DFT results

Crystal & Case & Method & Remark & Result \\
\hline
clean W(110) surface & C atom (in C2H6N; bonded to 3 H and N; one of 2 alike) of the adsorbed product of the step Ti(NMe2)4 → Ti(NMe2)3* + NMe2*, coverage = 0.88/nm2 & r2SCAN+rVV10 & the product may have lower forms & C–H bond length 1.10 angstrom; C–N bond length 1.47 angstrom; vertical position with respect to the top non-H surface atom prior to adsorption 2.7 angstrom \\
clean α-Al$_{2}$O$_{3}$(0001) slab & C atom (in CH3Al; bonded to 3 H and Al) of reacted AlMe3 (split into CH3Al (on O) and 2 × CH3 (on Al)), coverage = 0.73/nm2 & r2SCAN+rVV10 & other products may be lower & C–H bond length 1.09 angstrom; C–Al bond length 1.92 angstrom; vertical position with respect to the top non-H surface atom prior to adsorption 2.8 angstrom \\
clean Cu(111) surface & C atom (bonded to 2 H, N and C; one of 2 alike) of intact adsorbed ethylenediamine, coverage = 1.14/nm2 & r2SCAN+rVV10 & - & C–H bond length 1.10 angstrom; C–N bond length 1.47 angstrom; length of the C–C bond 1.52 angstrom; vertical position with respect to the top non-H surface atom prior to adsorption 3.2 angstrom \\
pristine MgO(100) & C atom (bonded to H and 2 C) of intact adsorbed acetylacetone (enol), coverage = 0.71/nm2 & r2SCAN+rVV10 & at best metastable, as a reacted form is lower & C–H bond length 1.08 angstrom; shortest C–C bond 1.37 angstrom; longest C-C bond distance 1.42 angstrom; vertical position with respect to the top non-H surface atom prior to adsorption 3.5 angstrom \\
SiO$_{2}$(101) (α-cristobalite, single SiOH: 4.9 nm⁻²) & C atom (in a molecule with no bond to the surface; bonded to H, O and C) of intact adsorbed benzaldehyde, coverage = 0.61/nm2 & r2SCAN+rVV10 & - & C–H bond length 1.10 angstrom; C–O bond length 1.23 angstrom; length of the C–C bond 1.45 angstrom; vertical position with respect to the top non-H surface atom prior to adsorption 1.8 angstrom \\
clean Ru(0001) surface & C atom (in C2H5S; bonded to 2 H, C and S) of the adsorbed product of the step EtSH → SEt* + H* (EtSH dissociates at a bond to H), coverage = 0.99/nm2 & r2SCAN+rVV10 & the product may have lower forms & C–H bond length 1.09 angstrom; length of the C–C bond 1.51 angstrom; C–S bond length 1.84 angstrom; vertical position with respect to the top non-H surface atom prior to adsorption 3.5 angstrom \\
gaseous tetraethylgermane (GeEt4) & C atom (bonded to 2 H, C and Ge; one of 4 alike), free molecule & r2SCAN+rVV10 & - & C–H bond length 1.09 angstrom; length of the C–C bond 1.53 angstrom; C–Ge bond length 1.96 angstrom \\
adsorbate-free Si(100) with buckled Si-Si dimers in a p(2×2) arrangement & C atom (in CHO2; bonded to H and 2 O) of reacted HCOOH (split into CHO2 (on Si) and H (on Si)), coverage = 0.85/nm2 & r2SCAN+rVV10 & other products may be lower & C–H bond length 1.10 angstrom; d$_{min}$(C–O) 1.20 angstrom; longest C–O bond length 1.33 angstrom; vertical position with respect to the top non-H surface atom prior to adsorption 2.2 angstrom \\